- MgTiIn$_2$ in P4/mmm: r2SCAN meta-GGA real part of the dielectric function at 633 nm 7.2, imaginary part of the dielectric function at 633 nm 23
- NiAl$_2$ in I4/mmm: r2SCAN meta-GGA incompressibility 124 GPa
- Sc$_2$CrAlC in P4/mmm: r2SCAN meta-GGA magnitude of e²qQ/h at the Cr site 50.7 MHz, highest-frequency Cr NQR line 25.4 MHz, EFG tensor eigenvalue V$_{zz}$ for Al -0.56 ×10²¹ V/m², EFG asymmetry parameter η at the Al site 0.00, magnitude of e²qQ/h at the Al site 1.99 MHz, highest-frequency Al NQR line 0.598 MHz
- Mg$_4$Rh$_3$Ag in I4/mmm: r2SCAN meta-GGA color coordinate L* 82, redness (a*) 1, CIELAB b* 7, chroma in the CIE L*a*b* colour space 7
- Hf$_3$Zr$_3$FeSn$_2$ in P$\bar{6}$2m: r2SCAN meta-GGA magnetic moment 0.00 μB/atom
- LiPuN$_2$ in I4$_1$/amd: r2SCAN meta-GGA mean Bader atomic volume of lithium 3.5 Å³, mean Bader atomic volume of plutonium 16.0 Å³, mean Bader atomic volume of nitrogen 16.1 Å³
- V2PdPt9 in P4/mmm: r2SCAN meta-GGA shortest V–Pt bond length 2.66 Å, NN Pt–Pt separation 2.73 Å, shortest Pd–Pt bond length 2.75 Å
- Sc$_5$Se$_8$ in C2/m: r²SCAN+rVV10 plasma frequency 2.03 eV, Fermi velocity v$_F$ (rms) 3.25 ×10⁵ m/s, interconnect figure of merit ρλ 41.0 ×10⁻¹⁶ Ω m², ω$_p$,min 1.63 eV, plasma frequency along the direction where it is highest 2.22 eV, ρλ product along the best axis 34.7 ×10⁻¹⁶ Ω m²
- KNi(SeO$_4$)$_2$ in P$\bar{1}$: r²SCAN+U elastic constant C$_{11}$ 90.1 GPa, elastic constant C$_{12}$ 31.2 GPa, elastic constant C$_{13}$ 17.9 GPa, elastic constant C$_{22}$ 99.4 GPa, elastic constant C$_{23}$ 19.4 GPa, elastic constant C$_{33}$ 43.5 GPa
- Ag2TaNbO6 in P21212: r2SCAN meta-GGA cell volume per atom 12.2 Å3/atom
- C$_9$H$_{14}$CdN$_3$NaO$_{10}$ in P$\bar{1}$: r²SCAN+rVV10 elastic constant C$_{45}$ 2.0 GPa, elastic constant C$_{46}$ 1.1 GPa, elastic constant C$_{56}$ 6.0 GPa
- AuMn2MgN in P4/mmm: r2SCAN meta-GGA ρλ product along the least favorable axis 13.0 ×10⁻¹⁶ Ω m²
- ZrRuB$_4$ in Cmmm, Ru-99 Mossbauer data: r2SCAN meta-GGA Ru isomer shift relative to Ru metal -0.26 mm/s, nuclear quadrupole coupling constant of ruthenium 0.05 mm/s, EFG tensor eigenvalue V$_{zz}$ for Ru 0.70 ×10²¹ V/m², EFG asymmetry parameter η at the Ru site 0.12
- La$_6$CoTe$_2$ in P$\bar{6}$2m: r²SCAN+rVV10 ρλ product along the least favorable axis 69.5 ×10⁻¹⁶ Ω m²
- C$_{14}$H$_{15}$BrN$_2$O$_4$ in P2$_1$: r²SCAN+rVV10 mean Bader charge on carbon atoms 0.43 e, mean Bader charge on hydrogen atoms 0.10 e, mean Bader charge on oxygen atoms -1.21 e, mean Bader charge on nitrogen atoms -1.28 e, mean Bader charge on bromine atoms -0.10 e
- Na$_3$ScNp$_2$Se$_6$ in C2/m: r²SCAN+rVV10 b-axis hole effective mass 0.57 m0, hole effective mass along the a axis 0.61 m0, hole effective mass perpendicular to the ab plane 12 m0